[DFT (PBEsol)] anti-PbCl2-type Cs₂Se, (001) surface, slab thickness = 10.7 Å: surface energy = 0.17 J/m2
[DFT-LDA] PtCoAl (I4mm), (100) surface, slab thickness = 5.5 Å: density of states within about 0.2 eV of the Fermi level = 1.057 states/eV per atom, spin polarisation near the Fermi level = -57.19 %, largest spin moment on one atom = 1.573 μB
[PBE+D3(BJ)] MoSeS (P3̄m1), bismuth atom occupying a molybdenum lattice site (BiMo) (next to 6 S), 8.33% Bi-doped: lattice constant a = 3.281 Å, lattice constant c = 24.59 Å, mean distance from the doped site to its 6 nearest neighbours = 2.717 Å, change in volume per atom = 3.514 %
[r2SCAN meta-GGA] Na₄ZnHg₃As₄ (I4̄2m): formation energy = -0.32 eV/atom
[MACE-MPA-0 (machine-learned potential)] La₄Hf₂ZrO₁₂ (R3̄): shear modulus (Hill average) = 70.95 GPa, Young's modulus (Hill average) = 182.7 GPa, elastic constant C11 = 287.5 GPa, elastic constant C12 = 131.8 GPa, elastic constant C13 = 90.11 GPa, elastic constant C33 = 161.7 GPa
[DFT (PBE)] LuCuS₂ (P3m1), (112̄0) surface, slab thickness = 5.7 Å: ionization energy = 4.49 eV
[PW91] delafossite CuRhO₂ (R3̄m): calculated smallest direct gap = 1.009 eV
[MACE-MPA-0 (machine-learned potential)] SrRuO3 (Pnma), (001) surface, 5.5 Å film: surface energy = 1.07 J/m2